PtS6SnTi in No. 146, P = 8 GPa; PET-MAD-S 1.6+D3(BJ) (machine-learned potential); wavenumber of the lowest-lying optical phonon at the Brillouin zone centre (negative if imaginary) 75.66 1/cm
Cl4RbSTa in No. 5, (010) plane strained biaxially by -2%; r²SCAN (remark: without LO-TO splitting); maximum zone-center phonon frequency (no LO-TO splitting) 502 1/cm
K2O2Zn in No. 139; LDA; Debye temperature from elastic constants 290.1 K
Ge5S3Se2 in No. 12; r²SCAN; crystal density 4.952 g/cc; average nearest-neighbor distance ⟨dNN⟩ 2.664 Å; lattice parameter a 12.84 Å; b 3.879 Å; length of lattice vector c 9.540 Å; conventional-cell β 119.4 °
CdHg4Se2Te3 in No. 44; Stillinger-Weber (force field); wavenumber of the lowest-lying optical phonon at the Brillouin zone centre (negative if imaginary) 32.35 1/cm
Y4RuNi3 in P4/mmm; rev-vdW-DF2; formation enthalpy -0.42 eV atom⁻¹
antiperovskite InLa3O, P = 1.5 GPa; GGA-PBEsol; DOS within ~0.2 eV of EF 0.612 states/eV per atom
AgGa2Mg6 in No. 189; r²SCAN; cell volume per atom 19.6 Å^3/atom